Computed values

fluorinated m-HfO2(-111) at a coverage of 18.3 F atoms nm⁻², Mo atom (bonded to 6 F) of intact adsorbed MoF6, adsorbed at a surface density of 0.76 × 10¹⁴ per cm²
functional: PBEsol ΔSCF on r²SCAN+rVV10 geometries
remark: not checked against measurements; the surface is metastable, as it has a lower form; a bond of the surface opens; less sure, as electrons probably drifted into a level that the hole pulls down; less sure for a transition metal in a compound
ΔBE(Mo 3d5/2) vs. gas-phase MoF6 (reference Mo bonded to 6 F): -1.17 eV